Within r2SCAN+rVV10, the band of the symmetric N-C stretch of CH3 bonded to N (3 modes per cell) at the reacting site after the step Mg-O-H* + Hf(NMe2)4 → Mg-O-Hf(NMe2)3* + HNMe2 (earlier: MgCp2 binds at O-H and loses Cp as CpH, then H2O replaces the grafted group's Cp with OH, releasing CpH) on α-cristobalite SiO$_2$(101) with a single-silanol density of 4.9 nm⁻² (1.6 nm² per periodic cell) (remark: not checked against measurements; the product may have lower forms) is found to have an infrared intensity I$_⊥$ (per cell, field perpendicular to the surface plane) of 42 km/mol.